[r2SCAN+rVV10] an adatom of Ni on free-standing monolayer WSe2 (2H) under 4% biaxial tension (remark: the same atoms are lower as another defect; not checked against measurements): binding energy of the free neutral atom to the sheet (positive if bound) = 2.80 eV
[r2SCAN with HSE06 band edges] YAl3N4 (Cm, No. 8), Sr_{Y}, atomically ordered alloy, each species in equilibrium with its pure elemental phase (remark: not checked against measurements): defect formation energy at mid-gap = 3.90 eV, energetically most favorable charge state, Fermi level halfway between VBM and CBM = -1 e
[r2SCAN+rVV10] Mg/Si co-doped rocksalt Al0.67Sc0.33N with 8.33% Mg and 8.33% Si on the cation sites, fully relaxed, single Al24Sc16Si4Mg4N48 SQS: effective coordination of Al atoms = 5.7, mean bond length of aluminum atoms = 2.062 Å, effective coordination of Sc atoms = 5.8, mean bond length of scandium atoms = 2.165 Å, effective coordination of Mg atoms = 5.8, mean bond length of magnesium atoms = 2.161 Å
[PBEsol] Pd diffusing along the Rh(111)/TiN(111) CSL interface (Ti termination), commensurate 16:13 interface supercell, rotated 13.9°, TiN strained -0.4%/-0.4% (remark: the same calculation in r2SCAN missed its lab check; an idealized interface; metastable, as the host can rebuild around the defect): ΔE(Pd_Rh–V_Rh) vs. the lowest-energy Pd configuration there = 1.48 eV
[HISS] Ge dangling bond (backed by three Ge) with added F near the nitrided GeO2/Ge(001) interface, located in Ge, interface 2 at a distance of 0.9 Å (remark: one site in one model; a metastable level in HSE06; a lower structure may be missing; the defect moves or rebonds away from this site; the same calculation in HSE06 missed its lab check): -1/-2 trap level above the germanium valence band edge = 0.57 eV
[HSE06-D3(BJ)//r2SCAN+rVV10 with a ωB97M-V cluster correction] bare α-quartz SiO2(0001), closed by siloxane bridges, etch step (*O)SiF3 + HF(g) → *OH + SiF4(g) (HF breaking the last Si-O back bond; once the site has reacted with 3 HF), 1.44 nm² cell (remark: r2SCAN+rVV10 missed its lab check on barriers): barrier height ΔE‡ above the adsorbed pre-reaction complex = 1.06 eV, barrier height relative to the separated reactants = 0.81 eV, reverse activation barrier with respect to the adsorbed final state = 1.27 eV, overall reaction barrier, taken as the greatest climb from any state to a later one on the energy profile including desorption = 1.06 eV
[PBE0-D4//rev-vdW-DF2] solid Lu(hmds)(C10H9)2 (C10H9 has SMILES Cc1cc2cccc[c-]2c1), molecular crystal, space group P21/c, 4 formula units per primitive cell, hypothetical packing copied from the Gd analogue (remark: the same calculation in rev-vdW-DF2 missed its lab check on differences between like compounds): vibrationless sublimation energy Δ_subE at 0 K = 127.8 kJ mol⁻¹, sublimation enthalpy at 298 K from the static energy with a −2RT correction = 122.8 kJ mol⁻¹, ΔE_disp (D4 part of the static sublimation energy) = 153.2 kJ mol⁻¹
[DD-RSH-CAM] trigonal LiNbO3, Ba_{Nb}: minimum Ba–O interatomic distance in charge state +3 = 2.55 Å, off-center distance of the Ba dopant, charge state +3 = 0.33 Å, minimum Ba–O interatomic distance in charge state +1 = 2.40 Å, off-center distance of the Ba dopant, charge state +1 = 0.40 Å, minimum Ba–O interatomic distance in charge state -1 = 2.41 Å, off-center distance of the Ba dopant, charge state -1 = 0.56 Å
[r²SCAN] In-Zn-O in the amorphous phase (In:Zn at. ratio 2:1), H atom (neighbours In at 1.86 Å (which has 5 O), Zn at 2.14 Å (4 O); nearest O at 2.62 and 2.85 Å) at an O vacancy holding one H (charge +1; as H on metal; the missing O was bonded to 2 In and 2 Zn; nearest metals Zn at 2.2 Å, Zn at 2.3 Å, In at 2.3 Å, In at 2.6 Å and In at 3.0 Å) (remark: such values missed their lab check, which had only other elements; a learned potential made the glass): nuclear quadrupole coupling constant C_Q of ²H = 0.040 MHz, EFG asymmetry parameter η = 0.06
[HSE06//r2SCAN+rVV10] rearranged, initially bare monoclinic ZrO2(001) surface in which 2.8 O atoms per nm² have each been replaced by 2 F, surface unit cell of 1.07 nm²: E_v of the slab's upper half relative to E_vac = -8.74 eV, LUMO level of the upper half of the slab relative to vacuum = -3.13 eV
[HSE06 (partly with r2SCAN force constants) + T-matrix and Boltzmann transport] C (Fd-3m, No. 227), Co_{C}, charge state -2, 3 unpaired electrons, free-carrier scattering neglected (remark: the same calculation in r2SCAN missed its lab check on dopants that give free carriers; leaves out scattering by the defect's spin or reorientation; from a small supercell, whose images affect the defect strongly): lattice thermal conductivity at 300 K for a defect concentration of 1 × 10¹⁷ cm⁻³ = 2590 W m-1 K-1, 300 K lattice thermal conductivity at a defect density of 1E18 cm-3 = 2400 W m-1 K-1, phonon thermal conductivity at 300 K and a defect density of 1 × 10¹⁹ cm⁻³ = 1650 W m-1 K-1, κ_L at 300 K with 1 × 10²⁰ defects/cm³ = 631 W m-1 K-1
[G0W0@ωB97X-D3(BJ)//ωB97X-D3(BJ)] gaseous GaMe2(O2CH), name: (formato)dimethylgallium (remark: not checked against measurements): ionisation energy of occupied level 14, counted from the highest, degenerate levels grouped = 33.9 eV
[r²SCAN] Ru2Si (Pnma), free-standing 0.61 nm diameter [010] nanowire, 9 atoms per repeat, as Ru6Si3 (remark: magnetic here, unlike the bulk, perhaps spuriously; a lower magnetic state may have been missed): electronic density of states at the Fermi energy, N(E_F) = 0.406 states/(eV atom)
[PBEsol] B3-type AlN with cation-site occupancies of 12.5% In and 12.5% Y, fully relaxed, single Al36In6Y6N48 SQS (remark: not checked against measurements): unit-cell edge length a = 4.553 Å
[HSE06-D3(BJ) on r2SCAN+rVV10 geometries] one Cl atom on free-standing monolayer h-BN with a four-atom hole (one N and its three neighbours) whose 6 rim atoms are replaced by O (remark: r2SCAN+rVV10 missed the one such barrier measured; partly strain, at r2SCAN+rVV10's lattice constant): transition-state energy E_TS for penetration (isolated-atom reference) = 1.02 eV, E_TS for penetration relative to ½ Cl2 = 2.33 eV, E_TS for crossing the sheet vs an adatom on the pristine sheet = 1.52 eV
[HSE06-D3(BJ)//r2SCAN+rVV10] (111) CdF2 surface, reaction Cd* + 2 F* + 2 C2H6(g) → Cd vacancy + Cd(C2H5)2(g) + 2 HF(g) at a top Cd atom (originally bonded to 7 F), surface unit cell of 1.50 nm² (remark: r2SCAN+rVV10 missed its lab check on which materials etch): overall ΔE per removed atom = 5.69 eV